DFT results

| compound | space group | system | functional | remark | result |
|---|---|---|---|---|---|
| monoclinic LaAs₂(0 0 1) slab | P2₁/c | 5.1 Å thick layer | HSE06 hybrid DFT | - | E_vac − E_VBM 3.49 eV |
| cubic MgMnRhPt(1 1 0) slab | F4̄3m | 8.6 Å thick layer | DFT-LDA | - | WF 4.70 eV |
| CrSb3SeS7 | R3m | - | r2SCAN+rVV10 | - | volume 22.7 Å^3/atom |
| Rb2MnHgCl6 | Fm-3m | (100) surface, 7.2 Å film | r2SCAN+rVV10 | not the ground state; doubtful: the run may have ended in a false, metastable or unconverged electronic or spin state | CBM depth below vacuum 5.47 eV |